Compound  Symmetry  Functional  Remark  net spin moment [μB/atom]
Y2Co3Si  R-3m  PBEsol  -  0.00
Ru$_3$Al$_2$Ge  No. 65  r²SCAN  -  0.00
NbGaGe  No. 63  r²SCAN  -  0.00
Ba2U2O7  Imma  HSE06  the magnetic order is undecided  0.00